Simulation summary

Cu3TaS3Te [R3m] (+3.38% shear strain between [0001] and [1-100]) was studied in TM, where its calculated band gap Eg equals 1.4 eV. intermetallic NbCuZn2 [No. 123] was studied in PET-OMAD-S (machine-learned potential), where its volume equals 14 Å3/atom. B2NP [No. 156] was studied in DFT-PBEsol, where its lowest zone-center optical phonon frequency (negative if imaginary) equals 266.1 cm^-1, its κl,avg (300 K) equals 53.13 W/(m·K), its phonon thermal conductivity perpendicular to the c-axis at room temperature equals 50.00 W/(m·K), its κph ∥ c at room temperature equals 59.39 W/(m·K) and its average κL at room temperature (isotopically pure) equals 55.42 W/(m·K). Within DFT-PBEsol, intermetallic Mg5Ag [No. 155] is found to have a ρph(300 K) in the ab plane of 5.955 μΩ-cm, a phonon-limited electrical resistivity ρc at room temperature of 4.474 μΩ-cm, a dimensionless electron–phonon coupling λel-ph of 0.210 and a mean free path of electrons at room temperature of 26.42 nm. Within PET-OMat-S (machine-learned potential), TiIrAs [P-62m] is found to have a G_VRH of 59.33 GPa, an E_Hill of 160.8 GPa, an elastic stiffness c11 of 289.4 GPa, an elastic stiffness c12 of 159.0 GPa, an elastic stiffness c13 of 134.2 GPa and an elastic stiffness c33 of 240.4 GPa. Measurements on unstrained TiO2 (rutile, P42/mnm) find a static permittivity of 100 (ceramic). Within DFT-r2SCAN, rutile TiO2 (+1.8% shear deformation between [110] and [001]) is found to have a static k value of 730. Within DFT-PBEsol, sodium gallium germanide (NaGaGe) [No. 194] is found to have a bulk elastic modulus of 34 GPa. Within PET-OMAD-S (machine-learned potential), sodium calcium hafnium telluride (Na2CaHfTe4) [No. 10] (remark: without LO-TO splitting) is found to have a highest phonon wavenumber at q = 0 (without LO–TO splitting) of 207 cm^-1. Within PBEsol+D3(BJ), Cs2P2SO5 [No. 44] is found to have an E_form of -2.0 eV/atom. Within RPA@r²SCAN, chromium gallium carbide (Cr2GaC) [No. 160] is found to have an E_form of -0.2 eV/atom. Cu2AlBSe4 [I-4] (-1.5% uniaxial strain along [001]) was studied in DFT-HSE06, where its lowest zone-center optical phonon frequency (negative if imaginary) equals 64.49 cm^-1. magnesium lanthanum silver phosphide (MgLaAgP2) [No. 156] was studied in DFT (LDA), where its Debye temperature from elastic constants equals 358.2 K.